First-principles data

ωB97M-V/SMD//B3LYP-D4 with no outer waters gives aqueous [Ga(C2H8N2)3]³⁺ (octahedral, singlet, ligand bound by 6 amine N; ligand, in any protonation state: ethylenediamine) an intrinsic atomic orbital charge on Ga of 1.15 e, a mean intrinsic atomic orbital charge per ethylenediamine ligand of 0.62 e and an intrinsic atomic orbital charge on the most positive H of 0.349 e.